DFT results

When diffusion of ruthenium along the Σ3 (111)[1-10] symmetrical tilt grain boundary in body-centered cubic molybdenum is calculated with r²SCAN (remark: this method missed its lab check), the [1-10] diffusion activation energy, migration plus any defect formation is 2.17 eV, the [11-2] diffusion activation energy, migration plus any defect formation is 2.17 eV, the change in diffusion activation energy from bulk to boundary (direction of lowest activation energy) is -1.76 eV and the lowest grain-boundary diffusion activation energy relative to bulk, including the segregation energy is -2.93 eV. When Mg diffusion along the Σ3 (111)[1-10] symmetric tilt grain boundary in fcc Al is calculated with r²SCAN (remark: this method missed its lab check), the [1-10] diffusion activation energy, migration plus any defect formation is 1.39 eV, the [11-2] diffusion activation energy, migration plus any defect formation is 1.39 eV, the change in diffusion activation energy from bulk to boundary (direction of lowest activation energy) is -0.06 eV and the lowest grain-boundary diffusion activation energy relative to bulk, including the segregation energy is -0.09 eV. When C diffusion along the [1-210] symmetric tilt boundary with a (20-21) boundary plane in hcp Ru is calculated with r²SCAN (remark: this method missed its lab check), the [1-210] diffusion activation energy, migration plus any defect formation is 0.89 eV, the [10-1-4] diffusion activation energy, migration plus any defect formation is 2.56 eV, the change in diffusion activation energy from bulk to boundary (direction of lowest activation energy) is -0.56 eV and the lowest grain-boundary diffusion activation energy relative to bulk, including the segregation energy is -1.82 eV. We ran r²SCAN on O diffusion along the Σ13 (431)[-111] symmetric tilt grain boundary in fcc Cu (remark: this method missed its lab check) and found that its [-111] diffusion activation energy, migration plus any defect formation is 0.62 eV, its [2-57] diffusion activation energy, migration plus any defect formation is 1.02 eV, its change in diffusion activation energy from bulk to boundary (direction of lowest activation energy) is 0.02 eV and its lowest grain-boundary diffusion activation energy relative to bulk, including the segregation energy is -1.19 eV. We ran PBEsol on O diffusion along the coincidence interface of Ir(111) with N-terminated wurtzite AlN(000-1) (matched at 4:3 surface cells, rotated by 30°, AlN strained by 1% and 1%) (remark: the same calculation in r2SCAN missed its lab check; an idealized interface; metastable, as the host can rebuild around the defect) and found that its [-101] diffusion activation energy, migration plus any defect formation is 0.81 eV, its [1-21] diffusion activation energy, migration plus any defect formation is 0.81 eV, its change in diffusion activation energy from bulk to boundary (direction of lowest activation energy) is -1.84 eV and its lowest grain-boundary diffusion activation energy relative to bulk, including the segregation energy is -4.07 eV. We ran RPBE on oxygen diffusion along the CSL heterointerface of Cu(111) and Ru(0001) (matched at 13:12 surface cells, rotated by 16.1°, Ru strained by -2.7% and -2.7%) (remark: the same calculation in r2SCAN missed its lab check; an idealized interface; metastable, as the host can rebuild around the defect) and found that its [-101] diffusion activation energy, migration plus any defect formation is 0.91 eV, its [1-21] diffusion activation energy, migration plus any defect formation is 0.91 eV, its change in diffusion activation energy from bulk to boundary (direction of lowest activation energy) is 0.45 eV and its lowest grain-boundary diffusion activation energy relative to bulk, including the segregation energy is -0.41 eV. We ran PBEsol on Sn diffusion in bulk fcc Ir (remark: the same calculation in r2SCAN missed its lab check) and found that its E_a (diffusion, incl. any defect formation) is 4.21 eV. When C diffusion along the coincidence interface of Ir(111) with TiN(001) (matched at 16:11 surface cells, rotated by 4.3°, TiN strained by 3.6% and 0.3%) is calculated with r²SCAN (remark: this method missed its lab check; an idealized interface), the [-101] diffusion activation energy, migration plus any defect formation is 2.21 eV, the [1-21] diffusion activation energy, migration plus any defect formation is 2.21 eV, the change in diffusion activation energy from bulk to boundary (direction of lowest activation energy) is 0.66 eV and the lowest grain-boundary diffusion activation energy relative to bulk, including the segregation energy is -1.71 eV. We ran RPBE on Au diffusion along the Σ11 (113)[1-10] symmetric tilt grain boundary in fcc Rh (remark: the same calculation in r2SCAN missed its lab check) and found that its [1-10] diffusion activation energy, migration plus any defect formation is 2.29 eV, its [33-2] diffusion activation energy, migration plus any defect formation is 3.02 eV, its change in diffusion activation energy from bulk to boundary (direction of lowest activation energy) is -0.91 eV and its lowest grain-boundary diffusion activation energy relative to bulk, including the segregation energy is -1.21 eV. We ran PBEsol on Si diffusion along the coincidence interface of Ru(0001) with Si-terminated 3C-SiC(111) (matched at 4:3 surface cells, rotated by 30°, SiC strained by 1.4% and 1.4%) (remark: the same calculation in r2SCAN missed its lab check; an idealized interface) and found that its [2-1-10] diffusion activation energy, migration plus any defect formation is 3.15 eV, its [01-10] diffusion activation energy, migration plus any defect formation is 3.15 eV, its change in diffusion activation energy from bulk to boundary (direction of lowest activation energy) is -1.47 eV and its lowest grain-boundary diffusion activation energy relative to bulk, including the segregation energy is -1.87 eV. When F diffusion along the coincidence interface of Rh(111) with bcc Ta(110) (matched at 6:5 surface cells, rotated by 19.5°, Ta strained by -0.4% and -2.4%) is calculated with r²SCAN (remark: this method missed its lab check; an idealized interface; metastable, as the host can rebuild around the defect), the [1-21] diffusion activation energy, migration plus any defect formation is 2.04 eV. When interfacial diffusion of Zr at the Ru(0001)/TiN(111) coincidence interface with Ti-terminated TiN (matched at 16:13 surface cells, rotated by 13.9°, TiN strained by 0.3% and 0.3%) is calculated with PBEsol (remark: the same calculation in r2SCAN missed its lab check; an idealized interface), the [2-1-10] diffusion activation energy, migration plus any defect formation is 4.12 eV, the [01-10] diffusion activation energy, migration plus any defect formation is 4.12 eV, the change in diffusion activation energy from bulk to boundary (direction of lowest activation energy) is -0.90 eV and the lowest grain-boundary diffusion activation energy relative to bulk, including the segregation energy is -1.22 eV. When Ti diffusion along the coincidence interface of Rh(111) with Ti-terminated TiN(111) (matched at 16:13 surface cells, rotated by 13.9°, TiN strained by -0.4% and -0.4%) is calculated with PBEsol (remark: the same calculation in r2SCAN missed its lab check; an idealized interface; metastable, as the host can rebuild around the defect), the [-101] diffusion activation energy, migration plus any defect formation is 3.54 eV, the [1-21] diffusion activation energy, migration plus any defect formation is 3.54 eV, the change in diffusion activation energy from bulk to boundary (direction of lowest activation energy) is -0.54 eV and the lowest grain-boundary diffusion activation energy relative to bulk, including the segregation energy is -0.43 eV. We ran PBEsol on Mn diffusion along the coincidence interface of Rh(111) with Al-terminated α-Al2O3(0001) (matched at 3:1 surface cells, rotated by 30°, Al2O3 strained by -2.2% and -2.2%) (remark: the same calculation in r2SCAN missed its lab check; an idealized interface; the cell's two interfaces act on each other across the thin layer) and found that its [-101] diffusion activation energy, migration plus any defect formation is 2.79 eV, its [1-21] diffusion activation energy, migration plus any defect formation is 2.79 eV, its change in diffusion activation energy from bulk to boundary (direction of lowest activation energy) is -1.11 eV and its lowest grain-boundary diffusion activation energy relative to bulk, including the segregation energy is -1.32 eV.